crystal & symmetry & system & theory & remark & result \\
\hline
F⁻-mediated splitting of Ge(OGeH3)(OH)2-OGeH3 (GeO2 model cluster) at its Ge–O bond under aqueous conditions & - & 3 further explicit waters, etchant at 1 mol/L, associative path & B3LYP-D4/C-PCM & this method missed its lab check & Gibbs energy rise at 25 °C (between the two points that set ωB97M-V's barrier) 71.1 kJ/mol \\
wurtzite Al0.67Sc0.33N with Zn on 8.33% of the cation sites and Si on 8.33% of the cation sites & - & stress-free, one quasi-random Al24Sc16Si4Zn4N48 cell & DFT-LDA & not checked against measurements & lattice constant a 3.236 Å; lattice constant c 4.948 Å \\
InGaZnO4 in a low-density amorphous state at 5.24 g/cm³ & - & O atom (bonded to 1 In, 1 Ga and 1 Zn; 2.89 Å from the defect) at an O vacancy holding two H (charge 0; as two H on metals; the missing O was bonded to 2 Ga and 2 Zn; nearest metals Ga at 1.8 Å, Zn at 2.1 Å, Ga at 2.7 Å, Zn at 2.7 Å and Zn at 3.6 Å) & LAK on r²SCAN geometries & such values missed their lab check; a learned potential made the glass; includes a lasting rearrangement of the glass & quadrupole coupling C_Q of ¹⁷O 3.08 MHz \\
AlN & P63mc & (11-20) IDB*, repeated every 30 Å & r²SCAN & not checked against measurements & calculated band gap narrowing 0.103 eV; valence band edge relative to the perfect crystal's 0.095 eV; conduction band edge relative to the perfect crystal's -0.008 eV \\